Computed values

When aqueous Si–Si hydrolysis of the silicon model cluster Si(SiH$_3$)F$_2$–SiH$_3$ (2 further explicit waters, in pure water, associative path) is calculated with r2SCAN-D4/SMD//B3LYP-D4 (remark: this method missed its lab check), the Gibbs energy of the reactant complex relative to the separated reactants (25 °C) is 19.9 kJ/mol, the Gibbs energy of the first transition state relative to the separated reactants (Si-O forms and H transfer, 25 °C) is 52.0 kJ/mol, the Gibbs energy of the intermediate relative to the separated reactants (adduct, 25 °C) is 25.4 kJ/mol, the Gibbs energy of the second transition state relative to the separated reactants (Si-Si breaks and 2 H transfers, 25 °C) is 85.4 kJ/mol and the Gibbs energy of the product complex relative to the separated reactants (25 °C) is -102.8 kJ/mol.
We ran PBE0-D3(BJ)/SMD//B3LYP-D4 on the aqueous cleavage of the Ge-Ge bond of Ge(OH)2-Ge on an edge of a ten-atom cage cut from germanium and capped with H, as on a (100) face (a cluster model of germanium) by HF2⁻ (3 further explicit waters, etchant at 1 mol/L, associative path) (remark: this method missed its lab check) and found that its Gibbs energy of the reactant complex relative to the separated reactants (25 °C) is 16.3 kJ/mol, its Gibbs energy of the first transition state relative to the separated reactants (Ge-F forms and H transfer, 25 °C) is 51.8 kJ/mol, its Gibbs energy of the first intermediate relative to the separated reactants (adduct, 25 °C) is 44.9 kJ/mol, its Gibbs energy of the second transition state relative to the separated reactants (Ge-Ge breaks and H transfer, 25 °C) is 106.9 kJ/mol, its Gibbs energy of the second intermediate relative to the separated reactants (with the bond broken and a new group on the center, 25 °C) is 97.8 kJ/mol and its Gibbs energy of the third transition state relative to the separated reactants (2 H transfers, 25 °C) is 113.1 kJ/mol.